DFT results

- BaNiRuGe2 (I-4m2, No. 119), (100) face, film thickness 8.1 Å: r2SCAN+rVV10 surface energy 1.32 J/m2
- Fr4OCl2 (I4/mmm), (100) surface, 8.7 Å film: DFT-PBEsol surface energy 0.11 J/m2
- SrAg2Te2 (P-3m1), (10-11) surface, 7.1 Å film: DFT-r2SCAN surface energy 0.20 J/m2
- ordered CdS0.8Se0.2 (I-4, No. 82), (100) face, film thickness 4.6 Å: DFT-PBEsol surface energy 0.62 J/m2
- lithium aluminum selenide (Pna21, No. 33), (010) face, film thickness 4.1 Å: optB88-vdW (remark: doubtful: it includes the strain energy of another functional's geometry) surface energy 0.43 J/m2
- Ga5PAs2Sb2 (I-4m2), (100) surface, 4.1 Å film: SOGGA (remark: doubtful: it includes the strain energy of another functional's geometry) surface energy 0.54 J/m2
- Ti6N5 (C2/m, No. 12), (110) face, film thickness 4.3 Å: HISS (remark: doubtful: it includes the strain energy of another functional's geometry) surface energy 2.72 J/m2
- VWRu (P4/nmm, No. 129), (100) face, film thickness 7.6 Å: DFT-PBEsol surface energy 3.36 J/m2
- CaRh2Al2 (P4/nmm), (100) surface, 4.3 Å film: DFT-PBEsol surface energy 1.36 J/m2
- VW (Fd-3m, No. 227), (110) face, film thickness 8.7 Å: HISS (remark: doubtful: it includes the strain energy of another functional's geometry) surface energy 3.41 J/m2
- Fr2ThI6 (P-3m1, No. 164), (10-10) face, film thickness 21.8 Å: MS2 (remark: doubtful: it includes the strain energy of another functional's geometry) surface energy 0.06 J/m2
- MgCuAs (P3m1, No. 156), (11-20) face, film thickness 6.2 Å: DFT-PBEsol surface energy 0.85 J/m2
- Ir4CoAl5 (P4/mmm, No. 123), (110) face, film thickness 8.4 Å: PET-OMat-S (machine-learned potential) surface energy 1.92 J/m2
- TaNb3Ti2C6 (C2/m, No. 12), (100) face, film thickness 9.3 Å: MACE-MPA-0 (machine-learned potential) surface energy 2.70 J/m2
- Ti6CN3 (P21/m), (100) surface, 8.0 Å film: rVV10 (remark: doubtful: it includes the strain energy of another functional's geometry) surface energy 2.60 J/m2
- Rh4Cu (R-3m, No. 166), (10-11) face, film thickness 9.2 Å: DFT-PBEsol surface energy 2.71 J/m2
- CsMgTlCl6 (P312, No. 149), (11-20) face, film thickness 9.9 Å: PET-MAD-S 1.6+D3(BJ) (machine-learned potential) surface energy 0.27 J/m2
- BaMgGe (P213, No. 198), (110) face, film thickness 15.3 Å: vdW-DF-C09 (remark: doubtful: it includes the strain energy of another functional's geometry) surface energy 0.83 J/m2
- HfCoSi (Pnma, No. 62), (001) face, film thickness 7.0 Å: BEEF-vdW (remark: doubtful: it includes the strain energy of another functional's geometry) surface energy 2.75 J/m2
- MnFe2Ni3 (Amm2, No. 38), (010) face, film thickness 5.2 Å: DFT-r2SCAN (remark: doubtful: it includes the strain energy of another functional's geometry) surface energy 2.16 J/m2
- MgPb3S3Se (Cm, No. 8), (010) face, film thickness 6.1 Å: DFT-HSE06 surface energy 0.50 J/m2
- ZrSb (Cmcm, No. 63), (010) face, film thickness 15.6 Å: HISS (remark: doubtful: it includes the strain energy of another functional's geometry) surface energy 1.01 J/m2
- ScV2Ga4 (I4/mmm, No. 139), (101) face, film thickness 8.0 Å: DFT-PBEsol surface energy 1.74 J/m2
- CaPdSeO6 (P312, No. 149), (11-20) face, film thickness 7.5 Å: MS-PBEl (remark: doubtful: it includes the strain energy of another functional's geometry) surface energy 1.23 J/m2